PBEsol predicts that Cd5B3O9F in Cm has a calculated largest gap near EF of 1.699 eV and a calculated HOMO-LUMO energy gap ΔEHL of 1.699 eV.

DD-r2SCANH predicts that a neutral H vacancy in InHS in P-1 (24-atom cell) has a calculated largest gap near EF of 2.872 eV, a calculated HOMO-LUMO energy gap ΔEHL of 2.872 eV and a total spin magnetic moment of the cell of 1 μB.